At the HSE06 level, EuV2O2F8 (P-1) shows a calculated minimum direct band gap of 0.17 eV. According to HSE06, RbCoVCl6 (C2) has a calculated minimum direct band gap of 3.03 eV. According to HSE06, Rb2LiCrI6 (C2/m) has a calculated minimum direct band gap of 2.12 eV and a calculated energy gap including spin-orbit interaction of 1.88 eV. At the HSE06 level, CdF6NiPb (P-31c) shows a calculated minimum direct band gap of 5.45 eV and a calculated energy gap including spin-orbit interaction of 5.06 eV. According to HSE06, Cd3ZnS4 (P-43m) has a calculated minimum direct band gap of 2.33 eV and a calculated energy gap including spin-orbit interaction of 2.31 eV. According to HSE06, TlGeVCl6 (P312) has a calculated minimum direct band gap of 1.90 eV and a calculated energy gap including spin-orbit interaction of 1.85 eV. According to HSE06, F8NbRa2 (Cm) has a calculated minimum direct band gap of 2.35 eV. At the HSE06 level, AgCuF2S2Sr2 (P-4m2) shows a calculated minimum direct band gap of 2.48 eV and a calculated energy gap including spin-orbit interaction of 2.46 eV. At the HSE06 level, Br6FeZr (C2/c) shows a calculated minimum direct band gap of 3.11 eV. At the HSE06 level, Cl6CrSrTl (P-31c) shows a calculated minimum direct band gap of 3.09 eV and a calculated energy gap including spin-orbit interaction of 3.06 eV. According to r²SCAN, Ba2Si (Fm-3m) has a calculated minimum direct band gap of 0.19 eV. According to r²SCAN+rVV10, C12H11N3O5 (P21) has a calculated minimum direct band gap of 2.41 eV. According to HSE06, EuCd2As2 (P-3m1) has a calculated minimum direct band gap of 0.47 eV. At the HSE06 level, Li3Sc3GeSe8 (R-3m) shows a calculated minimum direct band gap of 0.06 eV and a calculated energy gap including spin-orbit interaction of 0.00 eV. According to HSE06, PuWN3 (Ama2) has a calculated minimum direct band gap of 0.95 eV. According to HSE06, CuHfInSe4 (Imma) has a calculated minimum direct band gap of 0.89 eV, a calculated energy gap including spin-orbit interaction of 0.78 eV and a calculated Eg^dir (with SOC) of 0.78 eV.